Simulation summary

| Crystal | Space group | Case | Functional | Remark | Result |
|---|---|---|---|---|---|
| a-In–Ga–Zn–O with cation ratio In:Ga:Zn = 5:1:6 | - | O atom (bonded to 1 In and 3 Zn; 2.72 Å from the defect) at an O vacancy holding one H (charge +1; as H on metal; the missing O was bonded to 1 In and 3 Zn; nearest metals Zn at 1.8 Å, In at 2.1 Å, Zn at 2.4 Å, Zn at 2.4 Å and In at 3.6 Å) | r²SCAN | not checked against measurements; a learned potential made the glass; without the cell's charged background, about 0.2 eV higher per unit of positive charge; with the core hole its sign may differ | initial-state O 1s core-level binding energy shift relative to the O average in the defect-free film -0.25 eV; O 1s binding energy shift in the initial-state approximation, relative to the same atom without the defect 0.42 eV |
| vacancy-compensated Nd-doped Pca2₁ ZrO2, Nd on 6.25% of cation sites and vacancies on 1.56% of O sites | - | fully relaxed Zr30Nd2O63 supercell, one special quasi-random structure | r2SCAN+rVV10 | - | cell volume normalized per cation site 34.46 Å^3; average polar anion displacement relative to the fluorite structure 0.274 Å |
| individual Co adatom on Cu(111) at +1.5% (tensile) in-plane biaxial strain | - | - | transition-state theory on r2SCAN+rVV10 | not checked against measurements; only a scale, as the barrier is under 3 kT | adatom hop rate per path along the easy diffusion direction at 25 °C 4e+11 s⁻¹; adatom hop rate per path along the easy diffusion direction at 100 °C 5.6e+11 s⁻¹; adatom hop rate per path along the easy diffusion direction at 250 °C 8.3e+11 s⁻¹; adatom hop rate per path along the easy diffusion direction at 400 °C 1e+12 s⁻¹ |
| amorphous HfO2 with 6.7 OH per nm² | - | (cyclopentadienyl)tris(dimethylamido)hafnium adsorbed on a full inhibitor layer of ethanethiol (bound by EtSH + OH* → C2H5S* + H2O; 3.3 per nm²), less one molecule per cell,, 1.19 nm² cell, gas at 10 Pa | transition-state theory on HSE06-D3(BJ)//r2SCAN+rVV10 | not checked against measurements; one patch of a glass that a learned potential made; with estimated vibrations | log10 θeq of the intact molecule at 250 °C, neglecting reactions -2.0 |
| clean W(110) surface | - | reaction MoF6 → MoF6* (between the inhibitors) at a full inhibitor layer of acetylacetone (enol) (bound by Hacac → C5H7O2* + ½ H2; 2.7 per nm²), 10 Pa gas pressure, 1.48 nm² cell | transition-state theory on r2SCAN+rVV10 | not checked against measurements; each molecule is taken to wait as the bound ion; from a constrained structure, not a true saddle; the adsorbed precursor is ionized, so this holds only at about one per cell; the inhibitors move aside, over an unknown barrier; the top may be a constrained point on the way into the layer; with estimated vibrations | log10(ν / s⁻¹) of the reaction out of the adsorbed state at 400 °C 12.2; log10(k/s⁻¹) from the adsorbed state at 400 °C 5.9 |
| alpha-silicon nitride | P31c | Li_i center, growth conditions chosen to minimise the dopant's formation energy, Li chemical potential -1.22 eV referenced to the element | r2SCAN with HSE06 band edges | a lower state may be missing; not checked against measurements | E_f(q = +1, EF = E_VBM) -2.35 eV; ΔHf (EF = E_VBM + Eg/2) 0.71 eV |
| wurtzite beryllium oxide | P63mc | In_Be center | r2SCAN with HSE06 band edges | an unsure finite-size correction; the host's gap may be too narrow; this method missed its lab check | transition level (-/3-) above Ev 9.14 eV; transition level (-/3-) below Ec 0.42 eV |
| O at the Σ11 (113)[1-10] symmetric tilt grain boundary in fcc Ir | - | substituting for Ir, 2.72 solute atoms per nm² | PBEsol + Landauer transport | the same calculation in r2SCAN missed its lab check on pure metals' clean boundaries | additional specific resistance due to the solute 0.178 fΩ m²; area-specific resistance 0.459 fΩ m²; mean electron reflectance 48.5 %; area-normalized Landauer conductance 1.056 ×10¹⁵ S/m² |